Computed values

LAK on r2SCAN geometries predicts that an O atom (bonded to 2 In and 2 Zn; 2.51 Å from the defect) at an O vacancy (charge +2; the missing O was bonded to 1 In, 1 Ga and 1 Zn; nearest metals Zn at 2.3 Å, Ga at 2.7 Å, In at 3.0 Å, In at 3.1 Å and Ga at 3.4 Å) in amorphous In-Ga-Zn-O (In:Ga:Zn = 2:1:2) (remark: such values missed their lab check; a learned potential made the glass; the sign means little, as η is near 1) has a NQCC C_Q for ¹⁷O of -2.08 MHz.